crystal & space group & system & functional & mean distance to the nearest neighbour [Å] & shortest distance from H to its first shell of neighbours [Å] & longest distance from H to its first shell of neighbours [Å] \\
\hline
orthorhombic AlH$_3$ & Pnnm & +2% uniaxial deformation along [100], cell otherwise fixed & DFT (PBEsol) & 1.723 & 1.714 & 1.764 \\